First-principles data

the reaction Rh(Me-amd)(CO)2* → Rh(CO)2* + Me-amd* on Rh(111) precovered with 10.2 H per nm² (1.57 nm² cell, Me-amd: N,N'-dimethylacetamidinate) was studied in rev-vdW-DF2 (remark: this method missed its lab check on clean surfaces' barriers; the barrier may be far too high, as the path may not begin at the reactant's lowest pose; DFT didn't follow the whole path), where its E_a,app (from the gas-phase reactant) equals -2.93 eV and its transition-state destabilization relative to the clean surface, both energies referenced to the gas (positive = less stable) equals 0.36 eV.
Within RPBE//rev-vdW-DF2, the elementary step SiH3N(CH3)2* ⟶ N(CH3)2* + SiH3* on CoSi2(111) (Si termination) precovered with 3.6 CO/nm² (A = 1.12 nm²) (remark: a lower path may have been missed; any barrier to entering the layer is left out) is found to have an E_a,app (from the gas-phase reactant) of 1.08 eV.